{"formula": "cobalt nickel antimonide CoNiSb6", "sg": "C2/m", "xc": "r2SCAN meta-GGA", "net magnetization [μB/atom]": 0.00}
{"formula": "copper manganese telluride CuMn2Te4", "sg": "Fd-3m", "xc": "r2SCAN meta-GGA", "net magnetization [μB/atom]": 1.02}
{"formula": "Ba3BO3As", "sg": "P63/mmc", "xc": "r2SCAN meta-GGA", "net magnetization [μB/atom]": 0.00}
{"formula": "dysprosium ruthenium silicide DyRu2Si2", "sg": "I4/mmm", "xc": "r2SCAN meta-GGA", "remark": "4f moments left out", "net magnetization [μB/atom]": 0.00}
{"formula": "hafnium nickel germanide Hf3NiGe3", "sg": "C2/m", "xc": "DFT (PBEsol)", "net magnetization [μB/atom]": 0.00}
{"formula": "iridium indium gallium antimonide IrIn16Ga15Sb32", "sg": "Imm2", "xc": "r²SCAN+rVV10", "net magnetization [μB/atom]": 0.00}
{"formula": "V2Ru", "sg": "I4/mmm", "xc": "r2SCAN meta-GGA", "net magnetization [μB/atom]": 0.00}
{"formula": "intermetallic Mg3PdCu", "sg": "Cmcm", "xc": "r²SCAN+rVV10", "net magnetization [μB/atom]": 0.00}
{"formula": "intermetallic NbRe", "sg": "Cmmm", "xc": "r2SCAN meta-GGA", "net magnetization [μB/atom]": 0.00}
{"formula": "intermetallic NbRh4In3", "sg": "I4/mmm", "xc": "r2SCAN meta-GGA", "net magnetization [μB/atom]": 0.00}
{"formula": "BaPt2Al", "sg": "Pnma", "xc": "r2SCAN meta-GGA", "net magnetization [μB/atom]": 0.00}
{"formula": "BaSrTa2O7", "sg": "Immm", "xc": "r2SCAN meta-GGA", "net magnetization [μB/atom]": 0.00}
{"formula": "Hg4TeSe3", "sg": "Pmn21", "xc": "r²SCAN+rVV10", "net magnetization [μB/atom]": 0.00}
{"formula": "Y2TiN3", "sg": "I4/mmm", "xc": "r2SCAN meta-GGA", "net magnetization [μB/atom]": 0.00}
{"formula": "silver tungstate", "sg": "P-1", "xc": "r2SCAN meta-GGA", "net magnetization [μB/atom]": 0.00}
{"formula": "ZnCdSi2P4", "sg": "I-4", "xc": "r²SCAN+rVV10", "net magnetization [μB/atom]": 0.00}